First-principles data

When CaS(100) contacted by Bi(0001) is calculated with r2SCAN+rVV10 with HSE06 band edges (remark: this method failed a lab check: a barrier's change between two metals on one substrate), the ΦBn is 1.97 eV and the ΦBp is 1.43 eV.
When Im-3m V(110) on Ibam SiS2(110) is calculated with r2SCAN+rVV10 with HSE06 band edges (remark: this method failed a lab check: a barrier's change between two metals on one substrate), the ΦBn is 1.70 eV and the ΦBp is 2.18 eV.
We ran r2SCAN+rVV10 with HSE06 band edges on Pm-3m TiIr3(100) on F-43m InP(100) (remark: this method failed a lab check: a barrier's change between two metals on one substrate) and found that its ΦBn is 0.825 eV and its ΦBp is 0.557 eV.
When BaSnO3(100) contacted by hexagonal C(0001) is calculated with r2SCAN+rVV10 with HSE06 band edges (remark: this method failed a lab check: a barrier's change between two metals on one substrate), the ΦBn is 0.749 eV and the ΦBp is 1.84 eV.
We ran r2SCAN+rVV10 with HSE06 band edges on AlF3(10-11) contacted by Hf3Al3C5(0001) (remark: this method failed a lab check: a barrier's change between two metals on one substrate) and found that its ΦBn is 2.95 eV and its ΦBp is 7.80 eV.
We ran r2SCAN+rVV10 with HSE06 band edges on Pm-3m TiRu(110) on P63/mmc MoTe2(0001) (remark: this method failed a lab check: a barrier's change between two metals on one substrate) and found that its ΦBn is 0.310 eV and its ΦBp is 0.899 eV.
We ran r2SCAN+rVV10 with HSE06 band edges on YNbO4(010) contacted by Bi3Se4(0001) (remark: this method failed a lab check: a barrier's change between two metals on one substrate) and found that its ΦBn is 1.59 eV and its ΦBp is 3.59 eV.
When cubic ZnS(110) contacted by TiRu(110) is calculated with r2SCAN+rVV10 with HSE06 band edges (remark: this method failed a lab check: a barrier's change between two metals on one substrate), the ΦBn is 0.806 eV and the ΦBp is 2.60 eV.
When CaIn2P2(0001) contacted by Ti3O(0001) is calculated with r2SCAN+rVV10 with HSE06 band edges (remark: this method failed a lab check: a barrier's change between two metals on one substrate), the ΦBn is 0.893 eV and the ΦBp is 0.249 eV.
We ran r2SCAN+rVV10 with HSE06 band edges on Pnma Ni2Si(001) on I4/mmm Ca4Bi2O(001) (remark: this method failed a lab check: a barrier's change between two metals on one substrate) and found that its ΦBn is 1.07 eV and its ΦBp is -0.143 eV.
We ran r2SCAN+rVV10 with HSE06 band edges on fluorite-type CaF2(111) with a Li(110) overlayer and found that its ΦBn is 1.78 eV.
We ran r2SCAN+rVV10 with HSE06 band edges on Fd-3m LaNi2(110) on R32 Ga7Te10(01-12) (remark: this method failed a lab check: a barrier's change between two metals on one substrate) and found that its ΦBn is 0.654 eV and its ΦBp is 0.833 eV.